Simulation summary

r2SCAN run on tetragonal Co-Pt compound Co3Pt (P4/mmm, No. 123) finished: N(E_F) including spin-orbit coupling = 0.76 per eV per atom, cohesive energy including spin-orbit coupling = 4.78 eV atom⁻¹
r2SCAN run on orthorhombic Lu-Ir compound Lu3Ir (Pnma, No. 62) finished: N(E_F) including spin-orbit coupling = 0.60 per eV per atom, cohesive energy including spin-orbit coupling = 5.40 eV atom⁻¹